Calculated properties

($\bar{1}$11)-oriented monoclinic ZrO$_{2}$ after surface hydroxylation (4.5 × 10¹⁴ OH/cm² in bridging sites), surface O atom (bonded to 2 Zr, and to Hf of the adsorbate; 0.3 Å below the adsorbate-free surface's top heavy atom) beside the adsorbed product of the step O-H* + HfCl4 → O-HfCl3* + HCl, adsorption density 0.75 nm⁻² by HSE06 ΔSCF on r²SCAN+rVV10 geometries (remark: its lab check passed, but had no case like this; the product may have lower forms) → core-level O 1s binding energy (from the vacuum level of the adsorbate-free surface, calibrated to one measured line) 534.39 eV, core-level O 1s binding-energy shift (relative to the substrate's own line) -0.24 eV
bare a-InGaZnO$_{4}$, O atom (bonded to H and C, and to Zn of the surface; donating an H bond to O) of intact adsorbed EtOH, adsorption density 0.86 nm⁻² by HSE06 ΔSCF on r²SCAN+rVV10 geometries (remark: its lab check passed, but had no case like this; one small patch, and a learned potential made the glass) → core-level O 1s binding energy (from the vacuum level of the adsorbate-free surface, calibrated to one measured line) 538.95 eV, core-level O 1s binding-energy shift (relative to the substrate's own line) 2.90 eV
amorphous Al$_{2}$O$_{3}$ surface at a coverage of 7.2 OH per nm², O atom (in CHO2; bonded to C, and to Al of the surface) of reacted HCOOH (split into CHO2 (on Al) and H (on O)), adsorption density 0.90 nm⁻² by HSE06 ΔSCF on r²SCAN+rVV10 geometries (remark: one small patch, and a learned potential made the glass; the surface is metastable, as it has a lower form; other products may be lower) → core-level O 1s binding energy (from the vacuum level of the adsorbate-free surface, calibrated to one measured line) 537.74 eV, core-level O 1s binding-energy shift (relative to the substrate's own line) 1.75 eV
bare (001) surface of monoclinic HfO$_{2}$, O atom (in OH; bonded to H, and to 2 Hf of the surface) of reacted H2O (split into OH (on Hf) and H (on O)), adsorption density 0.95 nm⁻² by PBEsol ΔSCF on r²SCAN+rVV10 geometries (remark: its lab check passed, but had no case like this; the surface is metastable, as it has a lower form; other products may be lower) → core-level O 1s binding energy (from the vacuum level of the adsorbate-free surface, calibrated to one measured line) 537.36 eV, core-level O 1s binding-energy shift (relative to the substrate's own line) 1.18 eV
amorphous SiO$_{2}$ surface at a coverage of 4.1 OH per nm², O atom (in a molecule with no bond to the surface; bonded to H and C; donating an H bond to O) of intact adsorbed tBuCOOH, adsorption density 0.69 nm⁻² by r²SCAN ΔSCF on r²SCAN+rVV10 geometries (remark: its lab check passed, but had no case like this; one small patch, and a learned potential made the glass; the surface is metastable, as it has a lower form) → core-level O 1s binding energy (from the vacuum level of the adsorbate-free surface, calibrated to one measured line) 539.46 eV, core-level O 1s binding-energy shift (relative to the substrate's own line) 1.26 eV, initial-state part of the O 1s shift (relative to the substrate's own line) 0.97 eV, final-state (screening) part of the O 1s shift (relative to the substrate's own line) 0.29 eV
Mo(110), with half a layer of O in threefold hollows (2×1), O atom (bonded to N, and to Mo of the surface) of intact adsorbed N2O, coverage 0.89 per nm² by r²SCAN ΔSCF on r²SCAN+rVV10 geometries (remark: at best metastable, as a reacted form is lower) → core-level O 1s binding energy (from the Fermi level, calibrated to one measured line) 530.85 eV
monoclinic HfO2(010) between TiN(001) electrodes with 3.7 more O per nm², O atom (bonded to 1 Nb at 1.80 Å and 1 Ti at 1.97 Å with an angle of 122°; bonded to the added Nb; 1.9 Å into the monoclinic HfO2(010) from the electrode's outer plane) at Nb on Hf's site (2.9 Å into the monoclinic HfO2(010) from the electrode's outer plane) in a stack by LAK ΔSCF on r²SCAN geometries (remark: atoms' shifts narrowly missed their lab check; one small model of the interface; the oxide's binding energies are probably too high) → core-level O 1s binding energy (from the Fermi level, calibrated to one measured line) 530.49 eV